Relaxed structures from a DFT study of the reaction O-H* + O-AlEt2* → (O)2AlEt* + C2H6 (later ligand exchange; following O-H* + AlEt3 → O-AlEt2* + C2H6; the grafted Al is bonded to one O and one OH of the surface) on hydroxylated hexagonal La2O3(0001), with 10.0 OH per nm²

They can include metastable forms and reference structures, such as a clean host or a free molecule. Learned potentials proposed many of the starting structures, and made any amorphous part.

A slab (AlC4H21La36O60), relaxed in r2SCAN+rVV10 with the first 45 atoms held:
122
Lattice="11.7859 0 0 -5.893 10.2069 0 0 0 27.5" pbc="T T F"
O 1.963 1.134 6
O 5.891 1.134 6
O 9.82 1.134 6
O -0.001 4.536 6
O 3.927 4.536 6
O 7.856 4.536 6
O -1.966 7.938 6
O 1.963 7.938 6
O 5.891 7.938 6
La -0.001 2.267 6.603
La 3.928 2.267 6.603
La 7.856 2.267 6.603
La -1.965 5.67 6.603
La 1.963 5.67 6.603
La 5.892 5.67 6.603
La -3.93 9.072 6.603
La -0.001 9.072 6.603
La 3.928 9.072 6.603
O 3.926 0 8.106
O 7.855 0 8.106
O 11.784 0 8.106
O 1.962 3.402 8.106
O 5.891 3.402 8.106
O 9.82 3.402 8.106
O -0.002 6.805 8.106
O 3.926 6.805 8.106
O 7.855 6.805 8.106
La 1.96 1.131 9.585
La 5.888 1.131 9.585
La 9.817 1.131 9.585
La -0.005 4.533 9.585
La 3.924 4.533 9.585
La 7.853 4.533 9.585
La -1.969 7.936 9.585
La 1.96 7.936 9.585
La 5.888 7.936 9.585
O -0.004 2.265 10.241
O 3.924 2.265 10.241
O 7.853 2.265 10.241
O -1.968 5.668 10.241
O 1.96 5.668 10.241
O 5.889 5.668 10.241
O -3.933 9.07 10.241
O -0.004 9.07 10.241
O 3.924 9.07 10.241
O 5.903 1.045 12.021
O 1.882 1.181 12.043
O 9.888 1.153 12.043
O 5.892 7.933 11.967
O 3.999 4.58 12.073
O 7.815 4.575 12.112
O -1.958 7.907 12.118
O 1.901 7.878 12.115
O -0.013 4.56 12.271
La 3.92 2.228 12.679
La 7.881 2.219 12.675
La 2.055 5.63 12.745
La 5.894 5.778 12.734
La -0.015 9.065 12.653
La 3.948 9.068 12.749
La -0.007 2.247 12.809
La -2.049 5.656 12.772
La -3.994 9.114 12.75
O 5.933 2.808 14.171
O 9.312 3.163 14.338
O 2.598 3.275 14.338
O 4.017 7.132 14.316
O -4.051 7.333 14.337
O 5.711 9.846 14.26
O 8.132 0.119 14.427
O 3.657 0.281 14.376
H 5.905 3.671 14.66
O -0.058 8.646 14.991
O 1.644 5.864 15.107
O 5.949 5.199 15.222
O -1.765 5.798 15.167
O 0.121 2.323 15.346
La 5.87 0.786 15.67
La 9.873 1.261 15.709
La 5.884 7.828 15.74
La 3.722 4.747 15.799
La 2.202 1.431 15.897
La 8.1 4.554 15.889
La 1.971 7.988 15.915
La -2.106 8.013 15.971
La -0.004 4.598 16.139
O 7.633 2.187 16.703
O 4.407 2.534 16.665
O -4.364 9.466 16.819
O 3.975 9.407 16.95
O 7.829 6.601 17.221
O 3.855 6.68 17.321
O -0.003 6.871 17.264
O -1.51 9.919 17.327
O -1.837 3.549 17.392
O 1.924 3.647 17.373
H 4.413 2.327 17.607
H 7.611 2.178 17.665
H 4.05 8.815 17.705
H -3.987 9.351 17.698
O 1.126 9.656 17.755
H 1.954 10.033 18.069
H 7.836 6.702 18.177
H 0.031 7.106 18.196
H -1.962 3.425 18.336
H 2.172 3.617 18.301
H 3.807 6.512 18.266
Al -0.438 9.87 18.717
H 5.923 2.267 19.004
H -2.017 6.973 19.037
H 3.403 1.867 19.402
C 5.548 1.448 19.638
H -2.93 8.275 19.801
C -2.058 7.62 19.92
C -0.766 8.434 20.072
C 4.167 1.84 20.192
H 0.085 7.741 20.164
H 6.257 1.402 20.476
H 4.146 2.815 20.693
H -2.267 6.968 20.776
H 3.812 1.102 20.918
H -0.788 8.944 21.045

A slab (AlC4H21La36O60), relaxed in r2SCAN+rVV10 with the first 45 atoms held:
122
Lattice="11.7859 0 0 -5.893 10.2069 0 0 0 27.5" pbc="T T F"
O 1.963 1.134 6
O 5.891 1.134 6
O 9.82 1.134 6
O -0.001 4.536 6
O 3.927 4.536 6
O 7.856 4.536 6
O -1.966 7.938 6
O 1.963 7.938 6
O 5.891 7.938 6
La -0.001 2.267 6.603
La 3.928 2.267 6.603
La 7.856 2.267 6.603
La -1.965 5.67 6.603
La 1.963 5.67 6.603
La 5.892 5.67 6.603
La -3.93 9.072 6.603
La -0.001 9.072 6.603
La 3.928 9.072 6.603
O 3.926 0 8.106
O 7.855 0 8.106
O 11.784 0 8.106
O 1.962 3.402 8.106
O 5.891 3.402 8.106
O 9.82 3.402 8.106
O -0.002 6.805 8.106
O 3.926 6.805 8.106
O 7.855 6.805 8.106
La 1.96 1.131 9.585
La 5.888 1.131 9.585
La 9.817 1.131 9.585
La -0.005 4.533 9.585
La 3.924 4.533 9.585
La 7.853 4.533 9.585
La -1.969 7.936 9.585
La 1.96 7.936 9.585
La 5.888 7.936 9.585
O -0.004 2.265 10.241
O 3.924 2.265 10.241
O 7.853 2.265 10.241
O -1.968 5.668 10.241
O 1.96 5.668 10.241
O 5.889 5.668 10.241
O -3.933 9.07 10.241
O -0.004 9.07 10.241
O 3.924 9.07 10.241
O 5.89 1.036 12.011
O 1.892 1.158 12.046
O 9.882 1.177 12.043
O 5.89 7.954 11.958
O 3.999 4.559 12.099
O 7.782 4.574 12.096
O -1.94 7.89 12.13
O 1.921 7.898 12.14
O -0.004 4.565 12.249
La 3.919 2.206 12.675
La 7.858 2.224 12.687
La 2.061 5.628 12.728
La -0.015 9.066 12.669
La 3.979 9.105 12.74
La -0.002 2.252 12.789
La -2.061 5.629 12.751
La 5.887 5.806 12.753
La -3.983 9.084 12.766
O 5.866 2.722 14.239
O 2.52 3.189 14.311
O 9.238 3.242 14.316
O -4.082 7.24 14.349
O 4.063 7.228 14.272
O 5.884 9.899 14.27
O 3.635 0.165 14.44
O 8.145 0.194 14.426
H 5.9 3.621 14.668
O 0.01 8.692 15.026
O 1.733 5.81 15.089
O -1.704 5.872 15.12
O 5.892 5.139 15.198
O -0.016 2.376 15.313
La 1.995 1.341 15.749
La 5.912 0.771 15.776
La 9.77 1.336 15.778
La 3.718 4.592 15.824
La 8.086 4.664 15.844
La 5.838 7.866 15.798
La 2.098 7.96 15.83
La -2.051 8.012 15.95
La 0.005 4.642 16.125
O 4.222 2.282 16.742
O 7.547 2.339 16.721
O -4.163 9.426 16.9
O 4.06 9.36 16.876
O 3.941 6.537 17.158
O -1.896 3.726 17.343
O 7.881 6.653 17.286
O 0.089 6.864 17.252
O 1.873 3.555 17.355
O -1.118 9.664 17.587
H 7.683 2.206 17.666
H 4.037 2.326 17.685
O 1.576 9.694 17.71
H -4.155 9.054 17.787
H -0.264 1.629 18.075
H 3.849 6.857 18.06
H 0.052 7.212 18.148
H 0.7 9.555 18.116
H -1.765 10.119 18.132
H 7.893 6.566 18.244
H -1.964 3.521 18.278
H 1.905 3.554 18.315
Al 3.247 9.589 18.436
C -0.508 1.367 19.112
H 9.187 1.969 19.115
C 9.784 1.07 19.318
H 0.102 0.491 19.353
H 5.371 7.419 19.505
H 2.785 7.211 19.551
H -0.138 2.199 19.724
C 3.317 8.139 19.81
C 4.735 7.814 20.307
H 9.616 0.888 20.389
H 2.738 8.535 20.658
H 5.233 8.712 20.683
H 4.756 7.077 21.117

A slab (AlC4H21La36O60), relaxed in r2SCAN+rVV10 with the first 45 atoms held:
122
Lattice="11.7859 0 0 -5.893 10.2069 0 0 0 27.5" pbc="T T F"
O 1.963 1.134 6
O 5.892 1.134 6
O 9.82 1.134 6
O -0.001 4.536 6
O 3.927 4.536 6
O 7.856 4.536 6
O -1.966 7.938 6
O 1.963 7.938 6
O 5.892 7.938 6
La -0.001 2.267 6.603
La 3.928 2.267 6.603
La 7.856 2.267 6.603
La -1.965 5.67 6.603
La 1.963 5.67 6.603
La 5.892 5.67 6.603
La -3.93 9.072 6.603
La -0.001 9.072 6.603
La 3.928 9.072 6.603
O 3.926 0 8.106
O 7.855 0 8.106
O 11.784 0 8.106
O 1.962 3.402 8.106
O 5.891 3.402 8.106
O 9.82 3.402 8.106
O -0.002 6.805 8.106
O 3.926 6.805 8.106
O 7.855 6.805 8.106
La 1.96 1.131 9.585
La 5.888 1.131 9.585
La 9.817 1.131 9.585
La -0.005 4.533 9.585
La 3.924 4.533 9.585
La 7.853 4.533 9.585
La -1.969 7.936 9.585
La 1.96 7.936 9.585
La 5.888 7.936 9.585
O -0.004 2.265 10.241
O 3.924 2.265 10.241
O 7.853 2.265 10.241
O -1.968 5.668 10.241
O 1.96 5.668 10.241
O 5.889 5.668 10.241
O -3.933 9.07 10.241
O -0.004 9.07 10.241
O 3.924 9.07 10.241
O 5.874 1.045 12.02
O 1.889 1.155 12.044
O 9.895 1.179 12.042
O 5.887 7.933 11.965
O 3.964 4.573 12.109
O 7.779 4.581 12.075
O -1.912 7.88 12.117
O 1.948 7.905 12.119
O 0.004 4.562 12.271
La 3.897 2.219 12.674
La 7.858 2.227 12.677
La -2.064 5.632 12.744
La 5.882 5.779 12.734
La -3.959 9.07 12.749
La 0.007 9.064 12.653
La -0.004 2.247 12.807
La 2.043 5.654 12.77
La 3.986 9.113 12.752
O 5.85 2.804 14.171
O 2.473 3.172 14.337
O 9.184 3.27 14.336
O -4.028 7.143 14.319
O 4.045 7.317 14.331
O 6.048 9.847 14.256
O 3.642 0.127 14.431
O 8.12 0.272 14.375
H 5.873 3.667 14.66
O 0.041 8.647 14.992
O -1.661 5.863 15.11
O 5.832 5.197 15.224
O 1.749 5.802 15.166
O -0.122 2.328 15.342
La 5.908 0.785 15.671
La 1.913 1.276 15.712
La 5.893 7.827 15.742
La 8.055 4.738 15.801
La 9.587 1.426 15.887
La 3.678 4.564 15.886
La -1.99 7.987 15.919
La 2.091 8.015 15.965
La -0.008 4.602 16.141
O 4.153 2.197 16.704
O 7.381 2.522 16.666
O 4.353 9.464 16.821
O -3.99 9.414 16.948
O 3.942 6.606 17.223
O 7.917 6.673 17.314
O -0.011 6.873 17.265
O 1.498 9.91 17.331
O 1.829 3.546 17.387
O -1.929 3.641 17.373
H 7.379 2.309 17.607
H 4.182 2.192 17.667
H -4.077 8.861 17.731
H 3.959 9.354 17.694
O -1.14 9.659 17.755
H -1.964 10.044 18.068
H 3.935 6.715 18.177
H -0.043 7.108 18.197
H 1.96 3.419 18.329
H 9.604 3.604 18.299
H 7.96 6.524 18.263
Al 0.424 9.865 18.719
H 5.861 2.263 19.005
H 2.007 6.974 19.04
H 8.373 1.859 19.426
C 6.227 1.441 19.64
H 2.91 8.268 19.828
C 2.037 7.612 19.93
C 0.742 8.425 20.073
C 7.603 1.827 20.209
H -0.108 7.731 20.156
H 5.509 1.396 20.472
H 7.621 2.798 20.718
H 2.235 6.952 20.782
H 7.951 1.083 20.932
H 0.755 8.932 21.048

A slab (AlC4H21La36O60), relaxed in r2SCAN+rVV10 with the first 45 atoms held:
122
Lattice="11.7859 0 0 -5.893 10.2069 0 0 0 27.5" pbc="T T F"
O 1.963 1.134 6
O 5.891 1.134 6
O 9.82 1.134 6
O -0.001 4.536 6
O 3.927 4.536 6
O 7.856 4.536 6
O -1.966 7.938 6
O 1.963 7.938 6
O 5.891 7.938 6
La -0.001 2.267 6.603
La 3.928 2.267 6.603
La 7.856 2.267 6.603
La -1.965 5.67 6.603
La 1.963 5.67 6.603
La 5.892 5.67 6.603
La -3.93 9.072 6.603
La -0.001 9.072 6.603
La 3.928 9.072 6.603
O 3.926 0 8.106
O 7.855 0 8.106
O 11.784 0 8.106
O 1.962 3.402 8.106
O 5.891 3.402 8.106
O 9.82 3.402 8.106
O -0.002 6.805 8.106
O 3.926 6.805 8.106
O 7.855 6.805 8.106
La 1.96 1.131 9.585
La 5.888 1.131 9.585
La 9.817 1.131 9.585
La -0.005 4.533 9.585
La 3.924 4.533 9.585
La 7.853 4.533 9.585
La -1.969 7.936 9.585
La 1.96 7.936 9.585
La 5.888 7.936 9.585
O -0.004 2.265 10.241
O 3.924 2.265 10.241
O 7.853 2.265 10.241
O -1.968 5.668 10.241
O 1.96 5.668 10.241
O 5.889 5.668 10.241
O -3.933 9.07 10.241
O -0.004 9.07 10.241
O 3.924 9.07 10.241
O 5.892 1.037 12.01
O 1.89 1.162 12.049
O 9.882 1.175 12.04
O 5.892 7.953 11.959
O 4.001 4.558 12.097
O 7.785 4.576 12.099
O -1.943 7.893 12.131
O 1.919 7.894 12.139
O -0.003 4.563 12.249
La 3.919 2.205 12.676
La 7.861 2.225 12.684
La 2.061 5.627 12.73
La -0.013 9.065 12.666
La 3.976 9.102 12.738
La -0.005 2.25 12.794
La -2.057 5.63 12.751
La 5.886 5.806 12.753
La -3.986 9.089 12.768
O 5.876 2.725 14.234
O 2.537 3.193 14.321
O 9.251 3.235 14.312
O 4.059 7.217 14.271
O 5.852 9.903 14.265
O 3.638 0.179 14.447
O 8.14 0.186 14.421
O -4.081 7.263 14.356
H 5.903 3.621 14.666
O 0.003 8.687 15.023
O 1.726 5.81 15.088
O -1.712 5.869 15.123
O 5.901 5.146 15.199
O 0 2.376 15.321
La 5.916 0.769 15.767
La 9.785 1.324 15.764
La 2.017 1.364 15.774
La 3.725 4.607 15.824
La 8.089 4.654 15.848
La 5.834 7.868 15.798
La 2.09 7.96 15.828
La -2.061 8.014 15.949
La 0.001 4.644 16.132
O 4.252 2.306 16.747
O 7.557 2.329 16.716
O -4.173 9.432 16.897
O 4.052 9.361 16.88
O 3.943 6.542 17.166
O 7.877 6.651 17.282
O 0.088 6.865 17.254
O 1.874 3.559 17.352
O -1.899 3.733 17.351
O -1.13 9.677 17.581
H 7.703 2.193 17.658
H 4.138 2.327 17.702
O 1.564 9.69 17.711
H -4.167 9.066 17.787
H -0.28 1.631 18.09
H 3.85 6.872 18.065
H 0.687 9.553 18.115
H -1.775 10.119 18.138
H 7.892 6.562 18.239
H 0.055 7.205 18.152
H -1.963 3.52 18.285
H 1.953 3.555 18.309
Al 3.235 9.591 18.438
C -0.531 1.378 19.127
H 9.162 1.971 19.116
C 9.761 1.074 19.323
H 0.082 0.509 19.382
H 5.378 7.442 19.503
H 2.795 7.209 19.558
H -0.171 2.218 19.733
C 3.318 8.143 19.813
C 4.741 7.831 20.307
H 9.586 0.894 20.393
H 2.738 8.534 20.662
H 5.231 8.735 20.681
H 4.772 7.095 21.117

A slab (AlC2H15La36O60), relaxed in r2SCAN+rVV10 with the first 45 atoms held:
114
Lattice="11.7859 0 0 -5.893 10.2069 0 0 0 27.5" pbc="T T F"
O 1.963 1.134 6
O 5.891 1.134 6
O 9.82 1.134 6
O -0.001 4.536 6
O 3.927 4.536 6
O 7.856 4.536 6
O -1.966 7.938 6
O 1.963 7.938 6
O 5.891 7.938 6
La -0.001 2.267 6.603
La 3.928 2.267 6.603
La 7.856 2.267 6.603
La -1.965 5.67 6.603
La 1.963 5.67 6.603
La 5.892 5.67 6.603
La -3.93 9.072 6.603
La -0.001 9.072 6.603
La 3.928 9.072 6.603
O 3.926 0 8.106
O 7.855 0 8.106
O 11.784 0 8.106
O 1.962 3.402 8.106
O 5.891 3.402 8.106
O 9.82 3.402 8.106
O -0.002 6.805 8.106
O 3.926 6.805 8.106
O 7.855 6.805 8.106
La 1.96 1.131 9.585
La 5.888 1.131 9.585
La 9.817 1.131 9.585
La -0.005 4.533 9.585
La 3.924 4.533 9.585
La 7.853 4.533 9.585
La -1.969 7.936 9.585
La 1.96 7.936 9.585
La 5.888 7.936 9.585
O -0.004 2.265 10.241
O 3.924 2.265 10.241
O 7.853 2.265 10.241
O -1.968 5.668 10.241
O 1.96 5.668 10.241
O 5.889 5.668 10.241
O -3.933 9.07 10.241
O -0.004 9.07 10.241
O 3.924 9.07 10.241
O 5.92 1.059 12.031
O 9.865 1.139 12.016
O 4.021 4.558 12.03
O 5.908 7.929 11.959
O 1.894 1.21 12.087
O 7.826 4.57 12.134
O -1.969 7.921 12.085
O 1.866 7.863 12.161
O -0.031 4.556 12.305
La -0.045 9.072 12.639
La 3.95 2.249 12.702
La 7.901 2.227 12.688
La 2.085 5.587 12.747
La 5.881 5.776 12.745
La -3.997 9.122 12.745
La 3.948 9.051 12.716
La -0.056 2.23 12.807
La -2.064 5.689 12.796
O 6.014 2.794 14.244
O 4.006 7.068 14.184
O 5.695 9.847 14.203
O -4.004 7.33 14.292
O 3.728 0.385 14.432
O 9.316 3.094 14.386
O 2.749 3.354 14.428
O 8.163 0.019 14.501
H 5.859 3.667 14.698
O -0.156 8.624 14.973
O 1.6 5.802 15.081
O -1.835 5.753 15.216
O 0.132 2.311 15.306
O 5.911 5.182 15.268
La 5.897 0.776 15.679
La 5.917 7.833 15.694
La 1.942 7.941 15.675
La 9.935 1.144 15.826
La 2.216 1.511 15.859
La 8.064 4.431 15.915
La 3.719 4.866 15.989
La -0.054 4.56 16.123
La -2.108 7.932 16.091
O 7.623 2.089 16.811
O 4.419 2.494 16.777
O -4.036 9.451 16.809
O 3.799 7.017 17.148
O 4.853 9.53 17.143
O 7.833 6.512 17.232
O -0.054 6.817 17.256
O -1.814 3.418 17.4
O 1.886 3.659 17.407
H -4.78 9.549 17.424
O -0.995 9.771 17.497
H 7.779 1.94 17.748
H 4.493 2.395 17.731
O 2.225 9.282 17.821
Al 3.844 8.494 18.15
H 7.644 6.69 18.159
H 0.05 7.114 18.163
H -1.575 10.086 18.195
H 9.858 3.322 18.349
H 1.999 3.661 18.361
H 1.444 9.252 18.381
H 5.751 6.604 19.619
H 6.51 8.195 19.64
C 4.358 8.235 20.033
C 5.744 7.576 20.125
H 3.628 7.61 20.562
H 4.376 9.188 20.577
H 6.082 7.405 21.153

A slab (AlC2H15La36O60), relaxed in r2SCAN+rVV10 with the first 45 atoms held:
114
Lattice="11.7859 0 0 -5.893 10.2069 0 0 0 27.5" pbc="T T F"
O 1.963 1.134 6
O 5.891 1.134 6
O 9.82 1.134 6
O -0.001 4.536 6
O 3.927 4.536 6
O 7.856 4.536 6
O -1.966 7.938 6
O 1.963 7.938 6
O 5.891 7.938 6
La -0.001 2.267 6.603
La 3.928 2.267 6.603
La 7.856 2.267 6.603
La -1.965 5.67 6.603
La 1.963 5.67 6.603
La 5.892 5.67 6.603
La -3.93 9.072 6.603
La -0.001 9.072 6.603
La 3.928 9.072 6.603
O 3.926 0 8.106
O 7.855 0 8.106
O 11.784 0 8.106
O 1.962 3.402 8.106
O 5.891 3.402 8.106
O 9.82 3.402 8.106
O -0.002 6.805 8.106
O 3.926 6.805 8.106
O 7.855 6.805 8.106
La 1.96 1.131 9.585
La 5.888 1.131 9.585
La 9.817 1.131 9.585
La -0.005 4.533 9.585
La 3.924 4.533 9.585
La 7.853 4.533 9.585
La -1.969 7.936 9.585
La 1.96 7.936 9.585
La 5.888 7.936 9.585
O -0.004 2.265 10.241
O 3.924 2.265 10.241
O 7.853 2.265 10.241
O -1.968 5.668 10.241
O 1.96 5.668 10.241
O 5.889 5.668 10.241
O -3.933 9.07 10.241
O -0.004 9.07 10.241
O 3.924 9.07 10.241
O 5.919 1.061 12.028
O 9.866 1.139 12.013
O 4.022 4.559 12.029
O 5.908 7.929 11.961
O 1.894 1.212 12.09
O 7.825 4.573 12.137
O -1.971 7.921 12.086
O 1.865 7.86 12.168
O -0.03 4.553 12.297
La -0.047 9.075 12.638
La 3.952 2.249 12.704
La 7.902 2.226 12.688
La 2.083 5.581 12.747
La 5.88 5.775 12.747
La -3.998 9.123 12.746
La 3.947 9.054 12.715
La -0.057 2.23 12.809
La -2.06 5.686 12.795
O 6.018 2.794 14.244
O 4.003 7.073 14.193
O 5.687 9.852 14.203
O -4.005 7.341 14.302
O 3.728 0.384 14.436
O 9.321 3.097 14.381
O 2.762 3.357 14.433
O 8.163 0.03 14.485
H 5.856 3.664 14.698
O -0.153 8.63 14.969
O 1.596 5.792 15.08
O -1.834 5.758 15.213
O 0.134 2.318 15.309
O 5.909 5.186 15.269
La 5.905 0.777 15.684
La 5.914 7.84 15.698
La 1.944 7.936 15.654
La 9.933 1.147 15.822
La 2.22 1.518 15.865
La 8.063 4.437 15.91
La 3.718 4.871 15.997
La -0.059 4.564 16.136
La -2.108 7.941 16.081
O 7.619 2.106 16.808
O 4.424 2.499 16.779
O -4.035 9.459 16.81
O 4.856 9.538 17.142
O 7.825 6.519 17.231
O 3.783 7.029 17.165
O -0.061 6.822 17.251
O -1.821 3.423 17.404
O 1.888 3.662 17.41
H -4.776 9.554 17.429
O -0.988 9.767 17.5
H 7.789 1.952 17.742
H 4.503 2.413 17.735
O 2.209 9.326 17.75
H 0.052 7.146 18.148
Al 3.82 8.522 18.14
H 7.691 6.683 18.168
H -1.568 10.09 18.194
H 9.85 3.302 18.35
H 1.43 9.317 18.314
H 2.002 3.663 18.364
C 4.164 8.471 20.077
H 10.847 0.298 20.206
H 5.121 7.97 20.277
H 9.129 0.187 20.55
H 3.415 7.861 20.597
C 4.194 9.881 20.687
H 4.405 9.887 21.762

A slab (AlC2H15La36O60), relaxed in r2SCAN+rVV10 with the first 45 atoms held:
114
Lattice="11.7859 0 0 -5.893 10.2069 0 0 0 27.5" pbc="T T F"
O 1.963 1.134 6
O 5.892 1.134 6
O 9.82 1.134 6
O -0.001 4.536 6
O 3.927 4.536 6
O 7.856 4.536 6
O -1.966 7.938 6
O 1.963 7.938 6
O 5.892 7.938 6
La -0.001 2.267 6.603
La 3.928 2.267 6.603
La 7.856 2.267 6.603
La -1.965 5.67 6.603
La 1.963 5.67 6.603
La 5.892 5.67 6.603
La -3.93 9.072 6.603
La -0.001 9.072 6.603
La 3.928 9.072 6.603
O 3.926 0 8.106
O 7.855 0 8.106
O 11.784 0 8.106
O 1.962 3.402 8.106
O 5.891 3.402 8.106
O 9.82 3.402 8.106
O -0.002 6.805 8.106
O 3.926 6.805 8.106
O 7.855 6.805 8.106
La 1.96 1.131 9.585
La 5.888 1.131 9.585
La 9.817 1.131 9.585
La -0.005 4.533 9.585
La 3.924 4.533 9.585
La 7.853 4.533 9.585
La -1.969 7.936 9.585
La 1.96 7.936 9.585
La 5.888 7.936 9.585
O -0.004 2.265 10.241
O 3.924 2.265 10.241
O 7.853 2.265 10.241
O -1.968 5.668 10.241
O 1.96 5.668 10.241
O 5.889 5.668 10.241
O -3.933 9.07 10.241
O -0.004 9.07 10.241
O 3.924 9.07 10.241
O 5.92 1.059 12.03
O 9.865 1.138 12.015
O 4.021 4.558 12.029
O 5.907 7.929 11.96
O 1.894 1.211 12.089
O 7.827 4.57 12.134
O -1.97 7.922 12.085
O 1.866 7.863 12.16
O -0.03 4.556 12.304
La -0.045 9.072 12.639
La 3.95 2.249 12.702
La 7.903 2.227 12.686
La 2.085 5.588 12.747
La 5.88 5.774 12.744
La -3.998 9.123 12.745
La 3.947 9.051 12.717
La -0.056 2.231 12.807
La -2.063 5.69 12.795
O 6.016 2.791 14.243
O 4.005 7.064 14.184
O 5.686 9.845 14.206
O -4.003 7.337 14.294
O 3.73 0.387 14.435
O 9.319 3.091 14.386
O 2.751 3.356 14.428
O 8.163 0.018 14.5
H 5.859 3.664 14.696
O -0.155 8.624 14.973
O 1.597 5.803 15.082
O -1.836 5.753 15.215
O 0.136 2.311 15.308
O 5.915 5.183 15.265
La 5.9 0.775 15.68
La 5.915 7.83 15.692
La 1.938 7.939 15.681
La 9.939 1.141 15.822
La 2.222 1.517 15.865
La 8.065 4.429 15.914
La 3.722 4.869 15.987
La -0.056 4.56 16.124
La -2.111 7.934 16.088
O 7.626 2.086 16.813
O 4.427 2.502 16.778
O -4.039 9.455 16.806
O 4.851 9.526 17.143
O 7.832 6.513 17.229
O 3.798 7.011 17.154
O -0.056 6.817 17.255
O -1.814 3.422 17.402
O 1.89 3.662 17.407
H -4.785 9.55 17.42
O -0.996 9.768 17.495
H 4.504 2.423 17.734
H 7.784 1.939 17.75
O 2.225 9.275 17.828
H 7.646 6.692 18.156
H 0.045 7.121 18.161
Al 3.846 8.489 18.152
H -1.572 10.091 18.193
H 9.854 3.322 18.349
H 2 3.667 18.361
H 1.448 9.251 18.393
H 5.777 6.616 19.607
H 6.525 8.212 19.626
C 4.376 8.237 20.033
C 5.767 7.588 20.115
H 3.655 7.608 20.57
H 4.391 9.191 20.574
H 6.112 7.417 21.14

A slab (AlC2H15La36O60), relaxed in r2SCAN+rVV10 with the first 45 atoms held:
114
Lattice="11.7859 0 0 -5.893 10.2069 0 0 0 27.5" pbc="T T F"
O 1.963 1.134 6
O 5.891 1.134 6
O 9.82 1.134 6
O -0.001 4.536 6
O 3.927 4.536 6
O 7.856 4.536 6
O -1.966 7.938 6
O 1.963 7.938 6
O 5.891 7.938 6
La -0.001 2.267 6.603
La 3.928 2.267 6.603
La 7.856 2.267 6.603
La -1.965 5.67 6.603
La 1.963 5.67 6.603
La 5.892 5.67 6.603
La -3.93 9.072 6.603
La -0.001 9.072 6.603
La 3.928 9.072 6.603
O 3.926 0 8.106
O 7.855 0 8.106
O 11.784 0 8.106
O 1.962 3.402 8.106
O 5.891 3.402 8.106
O 9.82 3.402 8.106
O -0.002 6.805 8.106
O 3.926 6.805 8.106
O 7.855 6.805 8.106
La 1.96 1.131 9.585
La 5.888 1.131 9.585
La 9.817 1.131 9.585
La -0.005 4.533 9.585
La 3.924 4.533 9.585
La 7.853 4.533 9.585
La -1.969 7.936 9.585
La 1.96 7.936 9.585
La 5.888 7.936 9.585
O -0.004 2.265 10.241
O 3.924 2.265 10.241
O 7.853 2.265 10.241
O -1.968 5.668 10.241
O 1.96 5.668 10.241
O 5.889 5.668 10.241
O -3.933 9.07 10.241
O -0.004 9.07 10.241
O 3.924 9.07 10.241
O 5.91 7.939 11.949
O 5.89 1.045 12.014
O 9.873 1.163 12.009
O 4.007 4.568 12.046
O 1.898 1.199 12.062
O 7.807 4.571 12.118
O -1.964 7.905 12.113
O 1.888 7.865 12.225
O -0.02 4.558 12.286
La 3.933 2.248 12.691
La 7.868 2.211 12.678
La -0.044 9.068 12.655
La 3.995 9.091 12.679
La -0.025 2.227 12.81
La 2.069 5.568 12.78
La -2.066 5.654 12.78
La 5.882 5.785 12.752
La -3.998 9.123 12.759
O 5.959 2.765 14.235
O 4.058 7.115 14.2
O 5.748 9.96 14.154
O -4.061 7.327 14.323
O 8.098 0.111 14.368
O 3.698 0.319 14.426
O 9.243 3.124 14.37
O 2.656 3.321 14.373
H 5.842 3.649 14.679
O -0.096 8.591 15.031
O 5.91 5.159 15.245
O -1.834 5.749 15.18
O 1.632 5.857 15.181
O 0.091 2.398 15.338
La 2.133 8.069 15.502
La 5.831 0.755 15.677
La 9.888 1.216 15.749
La 2.146 1.501 15.844
La 5.875 7.793 15.773
La 8.046 4.446 15.91
La 3.714 4.802 16.014
La -2.149 7.941 16.018
La -0.059 4.635 16.206
O 4.365 2.47 16.749
O 7.61 2.007 16.803
O 4.047 9.306 16.764
O -4.268 9.452 16.762
O 7.803 6.555 17.234
O 4.02 6.729 17.291
O -1.879 3.443 17.4
O 1.849 3.61 17.425
O -1.342 9.883 17.449
O -0.505 6.732 17.602
H 4.358 2.147 17.658
H -4.091 9.373 17.707
H 7.749 1.992 17.755
O 1.801 8.419 17.953
H 1.09 7.77 18.113
Al 3.591 8.23 18.121
H -0.768 9.477 18.11
H 7.655 6.586 18.183
H 9.834 3.275 18.343
H 2.073 3.573 18.359
H -0.853 6.573 18.485
H 10.746 0.612 19.159
C 4.367 8.8 19.84
H 9.161 0.482 19.914
H 5.413 8.475 19.923
C 10.195 0.123 19.972
H 3.856 8.338 20.693
H 10.612 0.5 20.913
